First-principles data

* IrRhAl2 [Fm-3m]: DFT-LDA formation enthalpy -1.04 eV/atom
* NbAl5 [P6322]: AM05 (remark: doubtful: it includes the strain energy of another functional's geometry) formation enthalpy -0.21 eV/atom